Computed values

Compound; System; Functional; Remark; Activation barrier (from the adsorbed state) [eV]; Transition-state energy (relative to the separated reactants) [eV]; Reverse barrier [eV]
α-quartz SiO2(10-10) with 7.6 vicinal silanols per nm²; "etch step (*O)2SiF2 + HF(g) → (*O)SiF3 + *OH (HF breaking the Si-O back bond, with a neighbouring group of the surface as the proton's relay; once the site has reacted with 1 HF), 1.31 nm² cell"; HSE06-D3(BJ)//r²SCAN+rVV10 with a ωB97M-V cluster correction; r2SCAN+rVV10 missed its lab check on barriers; 1.33; 0.63; 1.03